Calculated properties

According to ωB97M-V//ωB97X-D3(BJ), the reactant complex of the gas-phase abstraction Al(N(CH3)2)3 + O → Al(CH3NCH2)(N(CH3)2)2 + OH (triplet) (remark: not checked against measurements) has an enthalpy at 298 K with respect to the infinitely separated reactants of -207.9 kJ/mol.
At the r2SCAN meta-GGA level, ordered Pd-for-Cu substitution (1 per 16 Cu sites) in Cu (Fm-3m, #225) (neutral Cu15Pd cell, space group Im-3m) shows an average lattice constant a (per host unit cell) of 3.599 Å.
At the LAK on r2SCAN geometries level, an O atom (bonded to 2 Ga and 1 Zn; 3.89 Å from the defect) at interstitial H (charge -1; as a hydroxyl; nearest metals Zn at 2.5 Å, Ga at 2.5 Å, Ga at 2.6 Å, Ga at 2.6 Å and Ga at 2.8 Å) in amorphous Ga-Zn oxide (Ga:Zn = 5:1) (remark: such values missed their lab check; a learned potential made the glass; metals trap two of the electrons) shows a C_Q(¹⁷O) of 5.10 MHz.
At the r2SCAN+rVV10 level, an O atom (in C6H18N3O3Ti; bonded to O and C, and to Ti of the surface) of the adsorbed product of the step O-Ti(NMe2)3* + O3 → O-Ti(NMe2)2(NMeCH2-OOOH)* (earlier: Ti(NMe2)4 binds at O-H and loses NMe2 as HNMe2) on hydroxylated anatase TiO2(001) surface (4.7 terminal OH/nm²) (θ = 0.78 nm⁻²) (remark: the real surface's full reconstruction is left out; the product may have lower forms) shows a d_O-O of 1.45 Å, an O-C bond distance of 1.51 Å, an O–Ti bond length to the surface of 2.34 Å and a height above the topmost non-hydrogen atom of the adsorbate-free surface of 0.7 Å.
At the r2SCAN molecular dynamics level, one impact of a neutral 25 eV Ar atom on bare Al2O3(0001) in the α phase (incident along the normal, aimed at a point 0.1 Å from the highest Al atom, on a line that passes 0.10 Å from Al at the top and 1.61 Å from O 0.1 Å below the top, slab at 0 K, depths below the host's highest atom, negative above it) (remark: one trajectory, not a mean) shows a depth coordinate of the projectile at time 1.2 fs of -3.87 Å, a depth coordinate of the projectile at time 7.1 fs of -3.22 Å, a depth coordinate of the projectile at time 13 fs of -2.57 Å, a depth coordinate of the projectile at time 18.9 fs of -1.93 Å, a depth coordinate of the projectile at time 26.3 fs of -1.29 Å and a depth coordinate of the projectile at time 65.4 fs of -1.59 Å.
At the CCSD(T)//ωB97X-D3(BJ) level, the gas-phase dissociation Nb(OMe)3 → Nb(OMe)2 + OCH3 (remark: not checked against measurements) shows a D_0 of 4.28 eV.
According to HISS, interstitial-type O defect near the interface of an orthorhombic HfO2(100) layer on non-crystalline SiO2 (site in a-SiO2 at 1.2 Å from interface no. 1, bound to 2 O in the +2 state and to 1 Hf plus 1 Si in the -2 state) (remark: one site in one model; includes a wider rearrangement of the stack; the defect moves or rebonds away from this site; its depth differs with its charge; the same calculation in HSE06 missed its lab check) has a trap level Et(+2/+1) referenced to EV of orthorhombic HfO2 of 1.21 eV and a trap level Et(+1/0) referenced to EV of orthorhombic HfO2 of 2.31 eV.
According to r2SCAN on r2SCAN+rVV10 geometries, reacted CF3COOH (turned into C3H4F3O2 (with CH3 from the slab, on Si)) on amorphous SiO2 bearing 2.1 trimethylsiloxy (OSiMe3) groups and 2.1 OH per nm² (θ = 0.69 nm⁻²) (remark: one small patch, and a learned potential made the glass; the surface is metastable, as it has a lower form; other products may be lower) has an adsorbate-induced vacuum level shift relative to the adsorbate-free surface of 0.49 eV.